DFT results

hydrogenated amorphous silicon carbonitride (SiCN:H) with 39% H (modelled as Si36N22C28H54), reaction Si-CH3 + HF → Si-F + CH4 of one molecule with one Si-CH3 bond, at one 1.86 Å bond picked for a low transition state, with the attacked Si bonded to 2 N and 2 C, and the leaving C to 3 H and 1 Si at angles of 110°, 111° and 112° to the bond, with the molecule beside it, before it reacts
functional: r²SCAN+rVV10
remark: the glass is a bond-switching model
d(Si–C) between the attacked and leaving atoms: 1.86 Å
r(Si_attacked–F_molecule): 3.17 Å
F–H distance (F from the molecule, H the transferred atom): 0.96 Å
distance d(C–H) between the leaving and transferred atoms: 3.84 Å

hydrogenated amorphous silicon carbide (SiC:H) with 42% H (modelled as Si40C44H60), reaction Si-C + H2O → Si-OH + H-C of one molecule with one Si-C bond, at one 1.92 Å bond picked for a low transition state, with the attacked Si bonded to 1 H and 3 C, and the leaving C to 4 Si at angles of 82°, 110° and 130° to the bond, at the transition state
functional: r²SCAN+rVV10
remark: the glass is a bond-switching model
d(Si–C) between the attacked and leaving atoms: 2.55 Å
r(Si_attacked–O_molecule): 1.81 Å
O–H distance (O from the molecule, H the transferred atom): 0.98 Å
distance d(C–H) between the leaving and transferred atoms: 2.35 Å

low-k organosilicate glass (SiCOH) with a 1:1 CH3:Si ratio (Si22C22O33H66 supercell), reaction Si-CH3 + H2 → Si-H + CH4 of one molecule with one Si-CH3 bond, initial state with the molecule beside one typical 1.84 Å bond, which joins the target Si (neighbors: 3 O, 1 C) to the leaving C (neighbors: 3 H, 1 Si, angles to this bond 111°, 111° and 111°)
functional: r²SCAN+rVV10
remark: the glass is a bond-switching model
d(Si–C) between the attacked and leaving atoms: 1.84 Å
Si···H separation of the attacked centre and the guest molecule's attacking atom: 4.34 Å
distance d(H–H) between the molecule's attacking atom and the atom being transferred: 0.75 Å
distance d(C–H) between the leaving and transferred atoms: 3.69 Å

amorphous Si40O40N18C10H14 cell representing SiOCN with 11 at.% H, reaction Si-C + HF → Si-F + H-C of one molecule with one Si-C bond, at one 1.98 Å bond picked for a low transition state, with the attacked Si bonded to 2 O, 1 N and 1 C, and the leaving C to 2 H and 2 Si at angles of 97°, 109° and 140° to the bond, in the product
functional: r²SCAN+rVV10
remark: the glass is a bond-switching model
d(Si–C) between the attacked and leaving atoms: 3.53 Å
r(Si_attacked–F_molecule): 1.59 Å
F–H distance (F from the molecule, H the transferred atom): 2.23 Å
distance d(C–H) between the leaving and transferred atoms: 1.09 Å

organosilicate glass (SiCOH) with 25% of the bridging O atoms replaced by CH2 (Si32C16O48H32 supercell), reaction Si-C + H2O → Si-OH + H-C of one molecule with one Si-C bond, product configuration for scission of one 1.86 Å bond selected as typical, originally with 2 O and 2 C on the attacked Si and 2 H and 2 Si on the outgoing C, whose other bonds lay at 108°, 110° and 118° to it
functional: r²SCAN+rVV10
remark: the glass is a bond-switching model
d(Si–C) between the attacked and leaving atoms: 3.63 Å
r(Si_attacked–O_molecule): 1.64 Å
O–H distance (O from the molecule, H the transferred atom): 2.51 Å
distance d(C–H) between the leaving and transferred atoms: 1.09 Å

amorphous SiBCN with 8% H (modelled as Si28B24N54C8H10), reaction Si-C + H2O → Si-OH + H-C of one molecule with one Si-C bond, at one 2.01 Å bond picked as typical, with the attacked Si bonded to 2 N and 2 C, and the leaving C to 4 Si at angles of 91°, 115° and 117° to the bond, in the product
functional: r²SCAN+rVV10
remark: the glass is a bond-switching model; other bonds change too
d(Si–C) between the attacked and leaving atoms: 3.19 Å
r(Si_attacked–O_molecule): 1.67 Å
O–H distance (O from the molecule, H the transferred atom): 2.08 Å
distance d(C–H) between the leaving and transferred atoms: 1.09 Å

Si27C18O45H54 model of organosilicate glass (SiCOH) with a methyl-to-silicon ratio of 2:3, reaction Si-CH3 + HBr → Si-Br + CH4 of one molecule with one Si-CH3 bond, initial state with the molecule beside one typical 1.83 Å bond, which joins the target Si (neighbors: 3 O, 1 C) to the leaving C (neighbors: 3 H, 1 Si, angles to this bond 109°, 110° and 113°)
functional: r²SCAN+rVV10
remark: the glass is a bond-switching model
d(Si–C) between the attacked and leaving atoms: 1.82 Å
r(Si_attacked–Br_molecule): 4.18 Å
Br–H distance (Br from the molecule, H the transferred atom): 1.45 Å
distance d(C–H) between the leaving and transferred atoms: 2.94 Å

amorphous SiOC (9 at.% C, no H, modeled as Si42C10O64), reaction Si-C + HF → Si-F + H-C of one molecule with one Si-C bond, at one 1.98 Å bond picked for a low product, with the attacked Si bonded to 3 O and 1 C, and the leaving C to 4 Si at angles of 108°, 108° and 120° to the bond, with the molecule beside it, before it reacts
functional: r²SCAN+rVV10
remark: the glass is a bond-switching model
d(Si–C) between the attacked and leaving atoms: 1.98 Å
r(Si_attacked–F_molecule): 5.30 Å
F–H distance (F from the molecule, H the transferred atom): 0.96 Å
distance d(C–H) between the leaving and transferred atoms: 6.60 Å